{"compound": "BaCu2SnS4", "space_group": "No. 23", "system": "under 1 GPa pressure", "method": "WC", "theoretical bandgap energy [eV]": 0.8, "experiment": "BaCu2SnS4 (P31) at ambient pressure: band gap = 2.05 eV"}
{"compound": "Na2SiMoN4", "space_group": "I-4", "system": "+4.5% biaxial strain in the (001) plane", "method": "HISS", "theoretical bandgap energy [eV]": 3.9}
{"compound": "Hg3Zn2S5", "space_group": "No. 119", "method": "hybrid DFT (HSE06)", "theoretical bandgap energy [eV]": 1.3}
{"compound": "HfZrB4", "space_group": "No. 191", "method": "HISS", "theoretical bandgap energy [eV]": 0.0}
{"compound": "SnPt4S3Se7", "space_group": "No. 156", "system": "(0001) in-plane biaxial strain of -2.25%", "method": "rev-vdW-DF2", "remark": "doubtful: the gap is so narrow that the bands may be crossed or inverted", "theoretical bandgap energy [eV]": 0.0}
{"compound": "Sn2Ge2SSe3", "space_group": "No. 65", "method": "DFT (PBEsol)", "theoretical bandgap energy [eV]": 0.0}
{"compound": "Ti2Cu3", "space_group": "No. 129", "system": "(001) in-plane biaxial strain of +3.6%", "method": "hybrid DFT (HSE06)", "theoretical bandgap energy [eV]": 0.0}
{"compound": "ScMn2In4", "space_group": "No. 139", "method": "DFT (PBEsol)", "theoretical bandgap energy [eV]": 0.0}
{"compound": "HfMnC", "space_group": "No. 189", "method": "hybrid DFT (HSE06)", "theoretical bandgap energy [eV]": 0.0}
{"compound": "BaHfSb2O8", "space_group": "C2/m", "system": "+1.5% biaxial strain in the (001) plane", "method": "DFT (PBEsol)", "theoretical bandgap energy [eV]": 2.3}
{"compound": "double perovskite Sr2AlTaO6", "space_group": "No. 225", "system": "+2% strain along [110], no Poisson relaxation", "method": "DFT (PBEsol)", "theoretical bandgap energy [eV]": 3.5}
{"compound": "stannite-type Cu2CdSnTe4", "system": "+2% [110] uniaxial strain", "method": "hybrid DFT (HSE06)", "theoretical bandgap energy [eV]": 0.6}
{"compound": "Na2Sn2O5", "space_group": "No. 12", "method": "hybrid DFT (HSE06)", "theoretical bandgap energy [eV]": 2.7}
{"compound": "BaCu2O3", "space_group": "No. 65", "system": "ε_biax = +1% in the (001) plane, all other strains zero", "method": "hybrid DFT (HSE06)", "theoretical bandgap energy [eV]": 0.0}
{"compound": "C4H5F2NO2", "space_group": "No. 14", "method": "HSE06+D3(BJ)", "theoretical bandgap energy [eV]": 7.3}
{"compound": "Pt5AuP", "space_group": "P4/mmm", "method": "DFT-LDA", "theoretical bandgap energy [eV]": 0.0}